{"compound": "(11-20) BiSF surface", "space_group": "P6_3mc, no. 186", "system": "8.1 Å thick", "method": "PBEsol", "ionization energy [eV]": 5.6}
{"compound": "Na2Tl3Br5", "system": "(100) film, with a thickness of about 13 Å, orientation given in the ordered crystal's own axes", "method": "HSE06", "ionization energy [eV]": 6.1}
{"compound": "WMoAl2N4", "space_group": "P3m1", "system": "(11-20) surface, 4.5 Å film", "method": "r2SCAN+SOC", "ionization energy [eV]": 3.6}
{"compound": "Zr2N2O", "space_group": "I4/mmm", "system": "(100) surface, 10.0 Å film", "method": "r2SCAN+D3(BJ)-ATM", "ionization energy [eV]": 4.8}
{"compound": "Hf2ZrS4Se2", "system": "Nb replacing Zr (NbZr) in a sheet, on 1 of 4 sublattice sites", "method": "r2SCAN+rVV10", "ionization energy [eV]": 5.7}
{"compound": "(10-10) Cs3F2Cl surface", "space_group": "P-3m1, no. 164", "system": "11.4 Å thick", "method": "r2SCAN+D4", "ionization energy [eV]": 5.6}
{"compound": "K4NaAt5", "space_group": "R-3m", "system": "(11-20) surface, 5.0 Å film", "method": "r2SCAN+rVV10", "ionization energy [eV]": 5.5}
{"compound": "(010) Sn3Si6C surface", "space_group": "Imm2, no. 44", "system": "3.9 Å thick", "method": "HSE06", "ionization energy [eV]": 4.9}
{"compound": "(110) magnesium boron nitride surface", "space_group": "P4/mmm, no. 123", "system": "6.5 Å thick", "method": "optB88-vdW", "ionization energy [eV]": 4.0}
{"compound": "CsK2At3", "space_group": "P-3m1", "system": "(10-10) surface, 13.5 Å film", "method": "r²SCAN", "ionization energy [eV]": 4.6}
{"compound": "(11-20) SrCrF6 surface", "space_group": "R-3m, no. 166", "system": "7.1 Å thick", "method": "HSE06", "remark": "doubtful: this k-mesh is coarse for a metal", "ionization energy [eV]": 9.9}
{"compound": "(11-20) InAl2B2As5 surface", "space_group": "R3m, no. 160", "system": "3.8 Å thick", "method": "PBEsol", "ionization energy [eV]": 5.5}